Relaxed structures from a DFT study of interstitial Cu at the perfect screw dislocation in InP (F-43m)

They can include metastable forms and reference structures, such as a clean host or a free molecule. Learned potentials proposed many of the starting structures, and made any amorphous part.

The host after the guest has left (288 In and 288 P atoms), relaxed in r2SCAN:
576
Lattice="22.1075 -20.4519 2.0873 21.4886 20.4519 -2.0897 0 0 16.707" pbc="T T T"
In 31.318 10.645 -1.015
P 14.394 9.735 -0.828
P 28.889 9.862 -0.778
In 14.39 7.177 -0.714
P 26.477 6.448 -0.582
P 21.649 9.803 -0.567
In 16.801 10.6 -0.648
In 24.054 10.682 -0.603
P 16.799 13.156 -0.632
In 26.458 14.123 -0.637
P 19.252 6.37 -0.537
In 21.654 7.249 -0.51
P 24.053 13.238 -0.542
In 19.204 14.027 -0.526
In 19.28 3.82 -0.368
P 19.184 16.58 -0.376
In 21.582 17.464 -0.34
P 21.487 20.01 -0.052
In 17.098 0.399 -0.04
In 42.346 0.413 -0.001
In 24.112 0.456 -0.031
In 6.027 0.5 0.107
P 26.759 -3.793 0.437
In 14.698 -3.079 0.417
P 5.919 3.037 0.418
In 37.417 3.758 0.454
In 29.185 -2.951 0.562
P 12.347 -4.05 0.742
P 35.008 2.875 0.66
In 8.327 3.847 0.682
In 12.284 -6.567 0.822
P 8.33 6.413 0.787
P 31.641 -7.22 0.859
In 32.549 7.222 0.936
P 10.752 9.77 1.017
P 32.545 9.786 1.037
In 10.748 7.207 1.133
P 9.836 -7.248 1.188
In 34.04 -6.354 1.201
In 13.178 10.578 1.231
P 33.999 -3.769 1.271
P 30.105 6.495 1.286
In 27.681 10.727 1.332
P 13.232 2.886 1.382
In 30.065 3.959 1.412
P 15.617 6.331 1.408
P 27.692 13.284 1.416
In 15.585 13.999 1.449
P 11.155 -0.615 1.525
In 18.024 7.202 1.53
In 25.271 7.288 1.518
P 18.019 9.758 1.453
P 25.275 9.846 1.475
In 20.425 10.633 1.518
P 4.947 -3.774 1.638
In 36.433 -3.026 1.61
In 7.345 -2.873 1.562
In 15.628 3.775 1.584
P 22.868 6.408 1.589
P 20.42 13.188 1.559
In 22.823 14.067 1.561
P 27.689 3.044 1.668
P 22.797 16.619 1.728
P 20.494 2.963 1.754
In 22.891 3.855 1.76
P 36.306 -0.48 2.004
In 13.463 0.379 2.008
In 27.652 0.504 2.017
P 18.185 -0.474 2.123
P 25.299 -0.418 2.08
In 20.569 0.419 2.08
In 38.728 0.387 2.075
In 2.377 0.457 2.07
P 7.247 -0.353 2.169
P 20.801 -17.491 2.4
In 23.201 -16.604 2.411
P 23.094 -3.842 2.403
In 18.277 -3.023 2.394
P 15.879 -3.901 2.532
In 25.493 -2.956 2.468
P 38.657 2.926 2.504
In 4.715 3.874 2.523
P 23.178 -14.049 2.565
In 18.329 -13.262 2.608
In 25.586 -13.181 2.646
In 20.733 -9.83 2.618
P 20.722 -7.271 2.565
In 23.128 -6.397 2.575
P 15.917 -14.13 2.715
P 18.324 -10.702 2.672
P 25.588 -10.62 2.676
P 28.005 -7.187 2.733
In 15.89 -6.456 2.671
P 30.479 -3.774 2.738
In 11.039 -3.02 2.701
In 27.997 -9.748 2.818
P 9.554 3.121 2.842
In 13.483 -9.865 2.89
P 13.485 -7.309 2.926
In 30.435 -6.353 2.911
In 33.766 3.756 2.856
P 33.769 6.331 2.971
In 9.491 0.587 3.093
In 31.331 10.678 3.161
P 35.293 -7.322 3.26
In 8.627 -6.325 3.32
P 11.985 6.337 3.272
P 31.335 3.055 3.406
In 11.989 3.768 3.396
In 28.883 7.342 3.392
P 14.393 9.733 3.359
P 28.899 9.89 3.397
P 8.665 -3.753 3.516
In 32.89 -3.057 3.485
In 14.399 7.178 3.468
In 16.801 10.596 3.528
P 16.803 13.151 3.544
In 26.454 14.108 3.537
P 19.239 6.357 3.64
P 26.493 6.442 3.599
P 21.642 9.797 3.609
In 24.048 10.676 3.573
P 24.047 13.232 3.633
P 37.69 -3.898 3.666
P 16.852 2.917 3.726
In 21.644 7.24 3.668
In 19.206 14.029 3.653
In 40.087 -3.019 3.815
In 3.707 -2.945 3.77
In 19.258 3.801 3.812
In 26.519 3.887 3.785
P 19.189 16.583 3.805
In 21.584 17.471 3.843
P 24.117 3.007 3.862
P 28.805 -0.501 4.069
P 40.024 -0.471 4.094
P 3.542 -0.412 4.146
P 21.5 20.018 4.14
P 21.787 -0.449 4.175
In 16.892 0.382 4.15
In 35.32 0.388 4.242
In 42.409 0.419 4.152
In 5.913 0.456 4.24
In 24.155 0.46 4.162
P 14.455 -0.49 4.257
P 24.422 -17.451 4.48
In 19.575 -16.651 4.515
P 19.49 -3.88 4.491
In 21.886 -2.996 4.472
In 30.954 0.766 4.492
P 26.703 -3.828 4.603
In 14.635 -3.035 4.594
P 5.943 3.017 4.595
P 19.551 -14.094 4.68
P 26.799 -14.024 4.742
In 21.958 -13.219 4.661
P 21.948 -10.662 4.709
P 17.111 -7.309 4.744
P 24.341 -7.24 4.683
In 19.515 -6.434 4.651
In 29.114 -2.989 4.698
P 33.062 -0.703 4.707
In 37.444 3.78 4.65
In 14.703 -13.293 4.843
In 17.115 -9.866 4.775
In 24.357 -9.797 4.751
In 26.749 -6.381 4.787
In 29.207 -13.177 4.929
P 14.708 -10.736 4.934
P 29.207 -10.622 4.923
P 12.195 -3.777 4.892
P 35.044 2.897 4.854
In 8.325 3.958 4.903
P 31.642 -7.267 5.041
In 12.232 -6.369 4.992
P 8.313 6.489 4.977
In 32.556 7.239 5.101
In 31.631 -9.825 5.155
P 10.754 9.772 5.199
P 32.551 9.8 5.207
In 10.753 7.214 5.309
P 9.832 -7.208 5.369
In 34.103 -6.604 5.375
P 34.177 -4.094 5.44
P 30.114 6.519 5.448
In 13.189 10.54 5.446
In 27.675 10.714 5.514
P 13.213 2.824 5.596
In 30.162 3.983 5.579
P 15.606 6.31 5.594
P 18.015 9.752 5.632
P 27.674 13.267 5.6
In 15.599 13.97 5.639
In 7.365 -2.919 5.715
In 18.014 7.193 5.708
In 25.272 7.284 5.688
P 25.269 9.84 5.651
In 20.422 10.633 5.695
P 20.422 13.191 5.738
In 22.827 14.073 5.739
P 4.951 -3.792 5.811
In 36.515 -3.075 5.784
P 27.775 2.997 5.842
In 15.612 3.747 5.777
P 22.869 6.406 5.763
P 20.495 2.964 5.926
In 22.892 3.851 5.929
P 22.808 16.628 5.906
In 9.461 0.55 6.044
P 18.196 -0.48 6.221
P 36.593 -0.543 6.205
In 20.578 0.418 6.223
In 27.709 0.419 6.184
P 7.12 -0.414 6.298
P 25.322 -0.424 6.288
In 38.92 0.388 6.254
In 2.395 0.46 6.283
In 13.353 0.343 6.442
P 20.808 -17.49 6.574
In 23.205 -16.607 6.584
P 23.095 -3.842 6.592
In 18.268 -3.024 6.554
P 23.181 -14.052 6.742
P 15.873 -3.909 6.665
In 25.494 -2.961 6.654
P 38.696 2.917 6.678
In 4.716 3.875 6.674
In 18.339 -13.25 6.789
In 25.587 -13.182 6.826
In 20.737 -9.823 6.8
P 20.724 -7.266 6.75
In 15.892 -6.462 6.83
In 23.131 -6.396 6.758
P 15.931 -14.113 6.908
P 18.329 -10.692 6.858
P 25.579 -10.626 6.852
P 27.985 -7.22 6.899
P 30.416 -3.827 6.866
In 13.486 -9.857 7.026
In 27.993 -9.777 6.992
P 13.479 -7.301 7.022
P 33.072 -0.719 6.964
P 9.541 2.984 6.973
In 30.406 -6.387 7.074
In 11.043 -3.129 7.134
In 33.835 3.827 7.051
P 33.791 6.386 7.145
In 31.005 0.788 7.275
In 31.319 10.652 7.341
In 32.876 -3.219 7.42
P 11.969 6.335 7.449
P 35.314 -7.374 7.504
In 8.604 -6.347 7.512
In 11.938 3.771 7.549
P 11.149 -0.613 7.616
In 28.886 7.315 7.573
P 14.398 9.711 7.565
P 28.891 9.864 7.576
P 8.613 -3.79 7.731
P 31.401 3.252 7.693
In 14.392 7.159 7.657
In 16.804 10.585 7.715
In 24.053 10.684 7.748
P 16.807 13.138 7.74
In 26.456 14.122 7.716
P 19.249 6.374 7.817
P 26.491 6.426 7.765
In 21.652 7.252 7.84
P 21.646 9.807 7.786
P 24.05 13.241 7.813
In 19.208 14.022 7.837
P 37.713 -3.934 7.869
In 3.719 -2.929 7.943
P 16.884 2.93 7.909
In 26.524 3.866 7.899
In 40.097 -3.032 8.006
P 24.117 3.001 8.031
In 19.277 3.823 7.985
P 19.192 16.573 7.997
In 21.586 17.466 8.024
P 40.072 -0.488 8.323
P 3.628 -0.392 8.337
P 28.999 -0.379 8.344
In 35.184 0.265 8.251
In 17.098 0.404 8.319
P 21.507 20.01 8.331
P 14.768 -0.536 8.408
P 21.762 -0.437 8.362
In 42.431 0.422 8.354
In 24.15 0.456 8.352
In 6.027 0.501 8.462
In 21.876 -2.985 8.65
P 24.423 -17.445 8.659
In 19.598 -16.637 8.697
P 19.475 -3.865 8.667
In 21.969 -13.209 8.838
In 19.508 -6.421 8.83
P 26.765 -3.789 8.769
In 14.699 -3.076 8.774
P 5.919 3.039 8.773
In 37.426 3.724 8.814
P 19.564 -14.084 8.858
P 26.804 -14.021 8.92
P 21.96 -10.652 8.886
In 24.369 -9.781 8.93
P 17.101 -7.286 8.925
P 24.364 -7.222 8.86
In 29.187 -2.909 8.871
In 14.719 -13.239 9.025
In 17.114 -9.845 8.956
In 26.775 -6.349 8.956
P 35.029 2.795 9.006
In 8.327 3.849 9.037
In 29.206 -13.156 9.14
P 14.697 -10.679 9.112
P 29.209 -10.605 9.113
P 12.348 -4.046 9.097
P 8.33 6.415 9.143
P 31.637 -7.247 9.211
In 12.286 -6.563 9.178
In 31.637 -9.808 9.334
In 32.55 7.232 9.285
P 10.75 9.775 9.377
P 32.548 9.795 9.391
P 9.837 -7.242 9.542
In 34.073 -6.489 9.534
In 10.747 7.211 9.491
P 34.087 -3.952 9.561
In 13.173 10.587 9.615
P 13.23 2.888 9.739
P 30.108 6.509 9.651
In 27.681 10.726 9.686
In 30.097 3.969 9.777
P 15.617 6.333 9.78
P 18.02 9.757 9.82
P 25.276 9.842 9.822
P 27.692 13.283 9.769
In 15.584 13.992 9.813
In 36.481 -3.058 9.933
In 7.343 -2.871 9.918
P 11.15 -0.614 9.878
In 15.626 3.776 9.945
P 22.869 6.409 9.936
In 18.024 7.202 9.888
In 25.275 7.283 9.854
In 20.425 10.634 9.876
P 20.419 13.188 9.924
In 22.822 14.067 9.92
P 4.944 -3.774 9.995
P 27.723 3.046 10.025
P 20.495 2.965 10.103
In 22.892 3.856 10.095
P 22.794 16.619 10.093
P 36.445 -0.531 10.328
In 13.458 0.381 10.362
In 20.577 0.421 10.438
In 38.812 0.362 10.403
In 2.392 0.46 10.438
In 27.776 0.504 10.372
P 18.191 -0.471 10.479
P 7.243 -0.351 10.527
P 25.398 -0.406 10.456
P 20.821 -17.485 10.758
In 23.215 -16.595 10.767
P 23.114 -3.832 10.757
In 18.281 -3.02 10.751
In 25.52 -2.953 10.812
P 23.184 -14.041 10.922
P 20.731 -7.266 10.919
In 23.138 -6.389 10.929
P 15.883 -3.897 10.888
P 38.675 2.901 10.859
In 4.722 3.882 10.879
In 18.33 -13.267 10.965
In 25.591 -13.175 11.002
P 18.328 -10.704 11.027
P 25.588 -10.615 11.03
In 20.737 -9.826 10.974
In 15.893 -6.452 11.027
P 30.442 -3.77 11.047
P 33.114 -0.496 11.048
P 15.921 -14.153 11.069
P 28.001 -7.184 11.076
In 11.038 -3.017 11.055
In 13.486 -9.858 11.247
In 27.996 -9.742 11.17
In 30.425 -6.338 11.246
P 9.555 3.125 11.197
In 33.799 3.75 11.185
P 13.488 -7.303 11.282
P 33.77 6.324 11.311
In 9.488 0.59 11.447
In 31.329 10.68 11.515
In 32.862 -2.965 11.565
P 11.986 6.345 11.629
P 35.285 -7.313 11.661
In 8.626 -6.324 11.674
In 28.88 7.346 11.75
P 14.387 9.757 11.74
P 31.346 3.107 11.826
In 11.989 3.775 11.752
In 14.395 7.196 11.835
P 28.897 9.892 11.756
P 8.664 -3.751 11.87
P 26.486 6.455 11.947
In 16.801 10.605 11.893
In 24.052 10.672 11.922
P 16.793 13.16 11.918
In 26.456 14.108 11.889
P 37.676 -3.911 12.037
P 19.241 6.356 11.994
In 21.645 7.24 12.016
P 21.646 9.795 11.962
P 24.051 13.228 11.986
In 19.199 14.031 12.016
In 3.704 -2.944 12.13
In 31.208 0.602 12.088
P 16.851 2.915 12.08
In 26.488 3.903 12.091
In 40.07 -3.028 12.179
P 24.102 3.006 12.204
In 19.256 3.801 12.16
P 19.169 16.584 12.176
In 21.568 17.469 12.205
P 40.018 -0.482 12.477
P 3.542 -0.411 12.516
P 21.813 -0.446 12.526
In 35.078 0.307 12.465
In 16.884 0.38 12.5
In 42.399 0.415 12.527
In 24.187 0.461 12.507
P 21.477 20.014 12.519
P 14.449 -0.49 12.61
P 28.961 -0.4 12.561
In 5.912 0.461 12.602
P 24.43 -17.446 12.838
P 19.502 -3.878 12.845
In 21.9 -2.993 12.826
In 19.581 -16.65 12.871
In 14.633 -3.035 12.948
P 19.556 -14.093 13.037
In 21.961 -13.212 13.017
P 24.36 -7.221 13.038
In 19.52 -6.434 13.005
P 26.75 -3.791 12.952
P 5.947 3.023 12.951
In 37.414 3.737 12.992
P 26.806 -14.014 13.097
P 21.956 -10.653 13.065
In 17.116 -9.868 13.129
In 24.366 -9.781 13.106
P 17.116 -7.31 13.097
In 26.772 -6.353 13.136
In 29.173 -2.951 13.064
In 14.707 -13.3 13.191
P 12.193 -3.776 13.246
P 35.011 2.838 13.193
In 29.214 -13.159 13.283
P 14.71 -10.742 13.286
P 29.215 -10.602 13.276
In 12.231 -6.368 13.347
In 8.329 3.969 13.258
P 8.32 6.502 13.33
P 31.635 -7.223 13.384
In 32.551 7.222 13.447
In 31.637 -9.785 13.505
P 10.754 9.802 13.547
P 32.544 9.785 13.557
P 9.832 -7.207 13.723
In 34.057 -6.415 13.698
P 34.046 -3.868 13.713
In 10.758 7.238 13.66
P 30.107 6.494 13.807
In 13.164 10.644 13.79
P 13.215 2.825 13.949
In 30.065 3.958 13.912
P 15.611 6.31 13.946
In 27.673 10.718 13.869
In 25.264 7.289 14.039
P 18.021 9.752 13.988
P 25.268 9.843 14.004
In 20.427 10.631 14.049
P 27.675 13.27 13.954
In 15.571 14.017 13.992
In 36.447 -3.039 14.113
In 7.367 -2.918 14.069
In 15.614 3.747 14.13
P 22.864 6.407 14.113
In 18.018 7.193 14.063
P 20.426 13.188 14.092
In 22.831 14.069 14.091
P 4.954 -3.793 14.165
P 27.692 3.054 14.201
P 20.487 2.961 14.273
In 22.879 3.856 14.272
P 22.81 16.623 14.256
In 9.464 0.554 14.398
P 36.4 -0.504 14.499
P 18.189 -0.487 14.565
P 25.362 -0.411 14.64
In 20.568 0.415 14.557
In 38.781 0.37 14.572
In 2.376 0.458 14.649
In 27.717 0.522 14.574
P 7.125 -0.413 14.653
In 13.351 0.343 14.796
P 20.808 -17.491 14.932
In 23.205 -16.605 14.939
P 23.116 -3.833 14.947
In 18.266 -3.03 14.903
P 15.871 -3.914 15.016
In 25.522 -2.956 15.006
P 38.667 2.907 15.031
In 4.715 3.877 15.029
P 23.185 -14.048 15.096
In 18.325 -13.264 15.142
P 20.731 -7.266 15.105
In 23.139 -6.391 15.112
In 25.591 -13.173 15.18
P 18.326 -10.702 15.211
P 25.588 -10.615 15.206
In 20.735 -9.826 15.154
In 15.889 -6.468 15.182
P 30.429 -3.778 15.242
P 15.916 -14.145 15.256
In 28.001 -9.756 15.344
P 27.999 -7.194 15.255
P 9.545 2.989 15.325
In 13.48 -9.867 15.377
P 13.475 -7.309 15.374
In 30.421 -6.347 15.431
P 33.013 -0.448 15.442
In 33.788 3.784 15.361
In 11.043 -3.127 15.487
P 33.763 6.351 15.495
P 35.256 -7.242 15.843
In 32.836 -2.95 15.764
P 11.97 6.342 15.796
In 8.605 -6.347 15.866
In 11.942 3.777 15.9
In 28.88 7.314 15.925
P 11.15 -0.613 15.971
P 31.319 3.169 15.982
P 8.615 -3.79 16.084
P 37.646 -3.882 16.222
In 3.719 -2.931 16.294
In 31.088 0.699 16.349
P 16.887 2.925 16.26
In 26.47 3.901 16.288
In 40.05 -3.019 16.361
P 24.083 3.003 16.381
In 35.105 0.38 16.621
P 39.953 -0.473 16.669
P 3.629 -0.395 16.689
P 21.734 -0.445 16.696
P 28.896 -0.41 16.718
P 14.768 -0.539 16.757
P 24.42 -17.446 17.014
In 19.575 -16.65 17.045
P 19.47 -3.873 17.016
In 21.87 -2.991 16.997
P 19.555 -14.093 17.21
In 21.961 -13.216 17.189
P 21.958 -10.658 17.24
P 24.365 -7.225 17.217
In 19.502 -6.429 17.18
P 26.807 -14.017 17.273
In 17.103 -9.857 17.306
In 24.368 -9.785 17.284
P 17.094 -7.297 17.276
In 26.777 -6.357 17.319
In 14.697 -13.265 17.368
In 29.209 -13.146 17.492
P 14.685 -10.7 17.461
P 29.216 -10.592 17.465
In 31.644 -9.788 17.689
